Simulation summary

formula & space group & system & functional & remark & result \\
\hline
Sr2FeNbO6 & I4/m & - & DFT-r2SCAN & not the ground state; doubtful & effective mass of electrons 0.79 m_e \\
Ir3Mn4PtRh4Si4 & P-43m & - & MACE-MPA-0 (machine-learned potential) & - & atomic volume 14 A^3/atom \\
Pb4Se5Zn & R-3m & - & MACE-MPA-0 (machine-learned potential) & - & heat of formation -0.5 eV atom⁻¹ \\
C40H60N2O6 & P-1 & at 2 GPa & rVV10 & - & lowest optical phonon frequency at Γ (imaginary shown as negative) 55.03 cm⁻¹ \\
La2YMn4Sn4 & Immm & - & PBEsol+DMFT & not the ground state & largest paramagnetic-state d-shell local moment at long times 3.500 μB; largest instantaneous d-electron local moment 3.646 μB \\
CdSe4Te2Zn5 & P31m & - & DFT-PBEsol & - & effective mass of electrons 0.09 m_e \\
AsGaIn3P3 & Amm2 & - & DFT-HSE06 & - & calculated bandgap 1.0 eV \\
full-Heusler ZrCo2Ga & Fm-3m & +1% biaxial strain in the (001) plane & DFT-r2SCAN & - & density of states within about 0.2 eV of the Fermi energy 0.371 states/eV per atom; average electron speed at the Fermi level 3.886 10⁵ m/s; spin polarization P close to the Fermi level 72.53 %; max. atomic spin moment ms 0.820 μB; strain-induced change in total energy 1.199 meV/atom; mean in-plane stress σ∥ (positive = tensile) 2.371 GPa \\
LaNi4Si & Cmmm & - & DFT-r2SCAN & - & reflectivity R(λ = 589 nm) 59.14 %; refractive index at 589 nm 2.445; extinction coefficient at 589 nm 3.474; refractive index at 193 nm 1.476; extinction coefficient at 193 nm 1.855 \\
BaMn2Si2 & I4/mmm & - & DFT-r2SCAN & doubtful: it relaxed to a cell whose proportions differ from the given one's by over 8%; without LO-TO splitting & highest phonon wavenumber at q = 0 (without LO–TO splitting) 283 cm⁻¹ \\
AlRu2Ti & P4/mmm & - & LAK & doubtful: it includes the strain energy of another functional's geometry & heat of formation -0.9 eV atom⁻¹ \\
BeCd5S4Te2 & P3m1 & - & DFT-PBEsol & - & elastic stiffness c44 13.96 GPa; ν_VRH 0.360; longitudinal sound velocity vl (polycrystalline) 3.924 km s⁻¹; speed of sound (shear waves, polycrystal) 1.833 km s⁻¹; Debye characteristic temperature from elastic data 208.0 K \\
C13H12Cl2N2OZn & P-1 & at 2 GPa & r²SCAN+D3(BJ) & - & calculated bandgap 2.2 eV \\
Cd2WNbN4 & P-6m2 & - & DFT (LDA) & - & density of states within about 0.2 eV of the Fermi energy 0.344 states/eV per atom \\
AgMg4Pt2 & R-3m & -1.6% biaxial strain in the (0001) plane & rev-vdW-DF2 & - & density of states within about 0.2 eV of the Fermi energy 0.359 states/eV per atom \\
C14H16Ag2N6O8 & P-1 & at 2 GPa & GW (G0W0 from r²SCAN) & - & calculated min. direct gap 5.017 eV \\